Task: estimate the HSE06 hybrid DFT result for Ba2CdB2O6 [R-3m].
Answer: formation energy per atom -2.54 eV atom⁻¹